Computed values

As measured, BaTa2O6 (tetragonal, P4/mbm) has a band gap of 3.8 eV. HSE gives barium metatantalate (BaTa2O6) (P-31m, trigonal) a computed minimum vertical band gap of 6.071 eV.